{"formula": "CMo2", "sg": "Pbcn, orthorhombic", "case": "Si hopping between interstitial positions, a < c < b", "xc": "HSE06 on r²SCAN geometries", "remark": "not checked against measurements; a hybrid on so coarse a k-mesh is unreliable in a metal", "migration energy along [001] [eV]": 1.44}